{"formula": "D019 WCo3", "sg": "#194", "xc": "LDA+SOC", "electronic density of states near the Fermi level (within about 0.2 eV) [states/eV per atom]": 0.924, "maximum spin magnetic moment on a single atom [μB]": 0.236, "maximum absolute site-resolved orbital moment m_orb [μB]": 0.009}
{"formula": "Nb3ZrTi2N6", "sg": "#123", "xc": "DFT-HSE06", "atomic volume [Å³/atom]": 10}
{"formula": "B2PSb", "sg": "P-4m2", "xc": "DFT-r2SCAN", "wavenumber of the lowest-lying optical phonon at the Brillouin zone centre (negative if imaginary) [1/cm]": 215.0}
{"formula": "ZnWF6", "sg": "#149", "xc": "DFT (LDA)", "atomic volume [Å³/atom]": 12}
{"formula": "Si7C", "sg": "#38", "xc": "PET-OMat-S (machine-learned potential)", "wavenumber of the lowest-lying optical phonon at the Brillouin zone centre (negative if imaginary) [1/cm]": 85.63}
{"formula": "Ca4TaNbN6", "sg": "#5", "xc": "r2SCAN+D3(BJ)-ATM+SOC", "CBM effective mass [m0]": 0.38}
{"formula": "Co2Pt2CuAl", "sg": "#99", "xc": "TPSS", "electronic density of states near the Fermi level (within about 0.2 eV) [states/eV per atom]": 0.769, "spin polarisation near the Fermi level [%]": -44.54, "maximum spin magnetic moment on a single atom [μB]": 1.942}
{"formula": "Cs2KRbAu2P2", "sg": "#6", "case": "2 GPa", "xc": "DFT-PBEsol", "atomic volume [Å³/atom]": 29}
{"formula": "Zr3TiF8", "sg": "#160", "xc": "rVV10", "CBM effective mass [m0]": 0.96}
{"formula": "Te2P2S", "sg": "R-3m", "xc": "HISS+SOC", "calculated bandgap [eV]": 0.8}
{"formula": "α-magnesium sulfate", "xc": "mTASK", "calculated bandgap [eV]": 9.4}
{"formula": "Sn4O", "sg": "Pm-3m", "xc": "DFT-HSE06", "remark": "without LO-TO splitting", "highest Γ-point phonon frequency [1/cm]": 92}
{"formula": "EuPtSn2Si", "sg": "#107", "xc": "DFT-PBEsol", "calculated bandgap [eV]": 0.0}
{"formula": "RbCaCO3F", "sg": "P-6m2", "xc": "DFT-r2SCAN", "CBM effective mass [m0]": 0.57}
{"formula": "Lu2CrO6", "sg": "#121", "case": "shear strain of +1.5% between the [110] and [001] directions", "xc": "DFT-PBEsol", "wavenumber of the lowest-lying optical phonon at the Brillouin zone centre (negative if imaginary) [1/cm]": 73.44, "⟨ε∞⟩": 4.688, "mean long-wavelength refractive index": 2.165}
{"formula": "NiC2N2SeS", "sg": "#8", "case": "+3% [010] uniaxial strain", "xc": "DFT-HSE06", "net spin moment [μB per atom]": 0.3}